Calculated properties

Si, complex formed by Ag at a substitutional site and H in an interstitial position, charge -1, spin 1/2, about Cs symmetry, nucleus: Si with 4 Si at 2.35 to 2.36 Å, 3.8 Å from the atom with the most spin, mean of 2 alike, the higher in axial coupling's size of 2 such by r2SCAN on HSE06 geometries (remark: not fully relaxed) → spin density integrated over the atom's Voronoi cell 0.016 electrons